PET-OMAD-S+D3(BJ) (machine-learned potential) run on ScSiSe3 (R-3) finished: incompressibility = 42 GPa
PBEsol run on ZnSiN2 (R-3m), +2.4% uniaxial strain along [0001] finished: unit-cell edge length a = 2.812 Å, cell length c = 15.26 Å, mass per unit volume = 5.793 g/cm3, mean nearest-neighbour distance = 1.995 Å, shortest Si–neighbor distance in the first coordination shell = 1.918 Å, maximum distance from Si to its first-shell neighbors = 1.918 Å
r2SCAN run on VZrHf2N4 (P3m1), keeping the Hf2ZrTaN4 lattice finished: calculated band gap = 0.00 eV
HSE06 run on ZnNiY2Si2 (Pmm2), at 5 gigapascals finished: calculated band gap = 0.00 eV
TPSS run on IrMoVTi (F-43m) finished: formation energy from the elements = -0.53 eV atom⁻¹
EAM (force field) run on L12 PtFe3 (Pm-3m) (remark: without LO-TO splitting) finished: highest phonon wavenumber at q = 0 (without LO–TO splitting) = 262 cm^-1
PBEsol run on SnMn2YSi (Cmcm) finished: incompressibility = 113 GPa
N12 run on ordered Hg0.5Zn0.5Te (I-42d) finished: volume per atom = 31.5 Å³/atom
r2SCAN run on SnHf2 (I4/mmm) (remark: without LO-TO splitting) finished: highest phonon wavenumber at q = 0 (without LO–TO splitting) = 154 cm^-1
PBEsol run on Cs2GeCl2I2 (I4/mmm) finished: single-crystal elastic constant C13 = 5.11 GPa, single-crystal elastic constant C33 = 28.49 GPa, single-crystal elastic constant C44 = 1.94 GPa, Poisson's ratio (Voigt–Reuss–Hill average) = 0.328
PBEsol run on LiBeP (R-3m) finished: calculated band gap = 0.90 eV
vdW-DF-C09 run on MgBaPF (P4/nmm) finished: calculated band gap = 1.82 eV
r2SCAN run on ordered Sn0.375Si0.125Ge0.5 (Pmm2) finished: near-Fermi-level density of states (DOS, window half-width ≈ 0.2 eV) = 0.040 states/eV per atom
r2SCAN run on AuAg2MnS4 (I-42m) (remark: without LO-TO splitting) finished: highest phonon wavenumber at q = 0 (without LO–TO splitting) = 357 cm^-1
HSE06 run on ordered FrRbAg2Te1.5Se0.5 (Cm) (remark: doubtful: it includes the strain energy of another functional's geometry) finished: ΔE_mix vs. P-3m1 FrRbAg2Te2 and P-3m1 FrRbAg2Se2 = 6.118 meV per atom
PBEsol run on In3Ga3N2P2As2 (P1) finished: volume per atom = 19.8 Å³/atom